## YGa3N4 (Pc)
GGA-PBE results
ρ_calc: 5.583 g/cm³
mean nearest-neighbor separation: 1.991 angstrom
unit-cell parameter a: 6.269 angstrom
unit-cell edge length b: 5.876 angstrom
c: 6.283 angstrom
β (conventional cell): 114.5 deg

## SiCu3 (Pm-3m), same cell size and shape as PtCu3
MACE-MPA-0 (machine-learned potential) results
minimum optical phonon frequency ω_min at the Γ point (imaginary modes negative): 94.12 cm⁻¹

## cubic Laves phase SrRh2
PW91+SOC results
DOS within ~0.2 eV of EF: 1.105 states/eV per atom

## Pb2TiTaO6 (Pmm2), at 1.5 GPa
MACE-MPA-0 (machine-learned potential) results
atomic volume: 13.1 A^3/atom